First-principles data

formula, system, method, remark, result
the reaction SiH4* → SiH3* + H* on Mo(110) precovered with 10.7 Si per nm², 1.12 nm² cell, rev-vdW-DF2, this method missed its lab check on clean surfaces' barriers, reaction barrier measured from the adsorbed reactant 0.29 eV; activation barrier for the back reaction starting from separately adsorbed products 1.30 eV; apparent activation energy relative to the gas-phase reactant 0.04 eV
"surface reaction CH3O_ads → CH3_ads + O_ads on CoSi(100), Co/Si termination", -, rev-vdW-DF2, this method missed its lab check, reaction barrier measured from the adsorbed reactant 1.47 eV
the reaction Ru(C2H5)Cp(CO)2* → Ru(C2H4)Cp(CO)2* + H* on Ru(0001), -, RPBE//rev-vdW-DF2, -, reaction barrier measured from the adsorbed reactant 0.98 eV; apparent activation energy relative to the gas-phase reactant 0.64 eV
splitting of surface-bound AlCl into adsorbed aluminum and chlorine atoms on Ir(111), -, RPBE//rev-vdW-DF2, -, reaction barrier measured from the adsorbed reactant 1.66 eV; apparent activation energy relative to the gas-phase reactant -1.44 eV
decomposition of surface-bound H2 to 2 surface-bound hydrogen atoms on the Rh(111) facet, -, optB88-vdW//rev-vdW-DF2, the same calculation in rev-vdW-DF2 missed its lab check; it probably has a faster way to split, reaction barrier measured from the adsorbed reactant 0.04 eV; apparent activation energy relative to the gas-phase reactant -0.35 eV
"CH3C(O)CHC(CH2)O(ads) → CH2C(O)CHC(CH2)O(ads) + H(ads) on NiSi(010) (Ni/Si termination, b < a < c)", -, optB88-vdW//rev-vdW-DF2, the same calculation in rev-vdW-DF2 missed its lab check, reaction barrier measured from the adsorbed reactant 0.97 eV
the reaction SiC* → C* + Si* on Si-terminated MnP-type RhSi(011) (axes b < a < c), -, RPBE//rev-vdW-DF2, the surface itself rearranges, reaction barrier measured from the adsorbed reactant 0.10 eV
reaction Ti(Cp)* → Ti* + (Cp)* on N/Ti-terminated TiN(100), -, rev-vdW-DF2, this method missed its lab check; the saddle has no imaginary mode on a rigid slab, reaction barrier measured from the adsorbed reactant 1.71 eV
the reaction CCHCHCC* → CHCC* + CHC* on Al/Ni-terminated NiAl(110), -, r2SCAN+rVV10//rev-vdW-DF2, the same calculation in rev-vdW-DF2 missed its lab check, reaction barrier measured from the adsorbed reactant 1.40 eV
the reaction Pt(acac)2* → Pt(acac)* + acac* on Si-terminated PtSi(011) (axes b < a < c), acac: acetylacetonate, RPBE//rev-vdW-DF2, DFT didn't follow the whole path, reaction barrier measured from the adsorbed reactant 0.82 eV; apparent activation energy relative to the gas-phase reactant 0.41 eV
B–O bond scission of BO* to B* + O* over the Al/Ir termination of IrAl(110), -, optB88-vdW//rev-vdW-DF2, the same calculation in rev-vdW-DF2 missed its lab check, reaction barrier measured from the adsorbed reactant 1.84 eV
CHCHC(ads) → CHC(ads) + CH(ads) on Co(0001), -, rev-vdW-DF2, "this method missed its lab check; the barrier may be too low, as DFT didn't follow the whole path", reaction barrier measured from the adsorbed reactant 0.83 eV